{"formula": "AgTi2", "sg": "P6_3/mmc, no. 194", "xc": "r²SCAN", "net magnetization [μB per atom]": 0.8}
{"formula": "Na4CuO3", "sg": "Cc", "xc": "r²SCAN", "net magnetization [μB per atom]": 0.1}